* 3C-SiC, F$_{\mathrm{C}}$ center, net spin 1 μB at charge +2 and 0 μB at charge +1: DD-r2SCAN (remark: one vibration describes it poorly; such barriers missed their lab check, and real ones can be far lower) activation barrier for capture of a hole at charge +1, Marcus model 0.10 eV
* Si, F$_{\mathrm{i}}$-Pt$_{\mathrm{Si}}$, net spin 0 μB at charge +1 and 1 μB at charge 0, in a metastable form at charge 0: HISS (remark: it has rearranged away from the named sites; such barriers missed their lab check, and real ones can be far lower) E$_b$ (Marcus), electron capture, q = +1 0.22 eV, E$_b$,p (classical, CC diagram, q = 0 before capture) 1.94 eV, activation barrier for capture of a hole at charge 0, Marcus model 2.31 eV